Se(S) (q = 0) (next to 1 Mo and 2 Ta) in TaMoS2Se2 (space group Pmc21) (24-atom cell, from the pure elements) was studied in N12 (remark: doubtful: it includes the strain energy of another functional's geometry), where its formation energy E_f equals 0.32 eV.
Vac(C) (q = 0) (next to 6 Ti) in HfTi4C2N3 (space group R3m) (40-atom cell, from the pure elements) was studied in HSE06 (remark: doubtful: it includes the strain energy of another functional's geometry), where its formation energy E_f equals 1.23 eV.
A neutral Sr vacancy (6-fold site) in Sr3VSi2O8 (space group P-3m1) (42-atom cell, from the pure elements) was studied in r²SCAN, where its formation energy E_f equals 4.25 eV.
A neutral Mg-on-Ge antisite in antifluorite Mg2Ge (space group Fm-3m) (24-atom cell, Ge-rich) was studied in PBEsol, where its formation energy E_f equals 3.00 eV.
Within r²SCAN, Vac(S) (q = 0) in Y8GeSe3S3 (space group R-3m) (30-atom cell, from the pure elements) is found to have a formation energy E_f of 4.97 eV.
Within LDA, Vac(Sn) (q = 0) (next to 3 S and 3 Se) in TaSn2S4Se2 (space group P1) (36-atom cell, from the pure elements) (remark: doubtful: it includes the strain energy of another functional's geometry) is found to have a formation energy E_f of 3.04 eV.
Vac(Si) (q = 0) (site 2 of 2) in SnSi2Ge3 (space group P63mc) (36-atom cell, from the pure elements) was studied in PBEsol, where its formation energy E_f equals 0.53 eV.
Within AM05, a neutral Mn-on-Ta antisite in Ta3Mn (space group Pm-3n) (32-atom cell, Mn-rich) (remark: doubtful: it includes the strain energy of another functional's geometry) is found to have a formation energy E_f of 0.32 eV.
Vac(Fr) (q = 0) in Fr2PtH4 (space group I4/mmm) (28-atom cell, from the pure elements) was studied in SCAN+rVV10 (remark: doubtful: it includes the strain energy of another functional's geometry), where its formation energy E_f equals 3.96 eV.
Within r2SCAN+rVV10, Ti(La) (q = 0) in LaYTiO5 (space group P1) (32-atom cell, from the pure elements) is found to have a formation energy E_f of 1.53 eV.
Vac(In) (q = 0) (4-fold site) in Ba2ZnIn3Ga4 (space group P-4m2) (30-atom cell, from the pure elements) was studied in r²SCAN, where its formation energy E_f equals 1.29 eV.
Va(In) (q = 0) in Mg2InVO6 (space group R3) (40-atom cell, from the pure elements) was studied in HSE06 (remark: doubtful: it includes the strain energy of another functional's geometry), where its formation energy E_f equals 7.12 eV.
Vac(Pt) (q = 0) (9-fold site) in Ca3Pt4Si2 (space group C2/m) (27-atom cell, from the pure elements) was studied in HSE06 (remark: doubtful: it includes the strain energy of another functional's geometry), where its formation energy E_f equals 1.82 eV.
Within r²SCAN, Vac(Co) (q = 0) (12-fold site) in Zr4Co7Ge3Si3 (space group R3m) (34-atom cell, from the pure elements) is found to have a formation energy E_f of 1.79 eV.
Within r²SCAN, Vac(F) (q = 0) (5-fold site) in Rb3NaBe2F8 (space group P-3m1) (28-atom cell, from the pure elements) is found to have a formation energy E_f of 7.17 eV.
A neutral Li vacancy in LiBaP (space group P-6m2) (54-atom cell, from the pure elements) was studied in HSE06 (remark: doubtful: it includes the strain energy of another functional's geometry), where its formation energy E_f equals 2.03 eV.
Ni(B) (q = 0) in LaNi3GaB (space group P-31m) (36-atom cell, from the pure elements) was studied in r²SCAN, where its formation energy E_f equals 1.95 eV.
H(i) (q = 0) in La3Ti4O12 (space group Amm2) (38-atom cell, from the pure elements) was studied in MACE-MPA-0 (machine-learned potential), where its formation energy E_f equals 0.49 eV.
Within PBEsol, Vac(Al) (q = 0) (11-fold site) in HfCoAl5 (space group P4/mmm) (28-atom cell, from the pure elements) is found to have a formation energy E_f of 2.01 eV.
A neutral Ga vacancy in BaGa (space group I4/mmm) (64-atom cell, Ba-rich) was studied in MACE-MPA-0 (machine-learned potential), where its formation energy E_f equals 0.52 eV.
Va(Mo) (q = 0) (site 2 of 2) in Mo3VTe8 (space group Imm2) (24-atom cell, from the pure elements) was studied in rVV10, where its formation energy E_f equals 1.71 eV.
Within HSE06, a neutral Te interstitial in Pb7S3Se3Te (space group P1) (28-atom cell, from the pure elements) is found to have a formation energy E_f of 2.18 eV.
Te(Sc) (q = 0) in Sc2SbTe (space group R-3m) (28-atom cell, from the pure elements) was studied in r2SCAN+D3(BJ)-ATM, where its formation energy E_f equals 3.37 eV.
Within HSE06, Vac(F) (q = 0) (site 3 of 3) in CsSc2F7 (space group Cmmm) (30-atom cell, from the pure elements) (remark: doubtful: it includes the strain energy of another functional's geometry) is found to have a formation energy E_f of 6.50 eV.